crystal, symmetry, case, method, "mean lattice thermal conductivity in grains of 20 nm at 300 K by the Boltzmann equation in HSE06, with one element's mass changed [W/(m K)]"
ordered In₀.₂Al₀.₈N, "P2₁, no. 4", "temperature: 300, grain: 20, mass of: In, mass: 27.0", "Boltzmann equation in the hybrid HSE06, with In's mass set to 27", 18.67
antifluorite Li₂Te, "Fm3̄m, no. 225", "temperature: 300, grain: 20, mass of: Te, mass: 32.1", "Boltzmann equation in the hybrid HSE06, with Te's mass set to 32.1", 3.76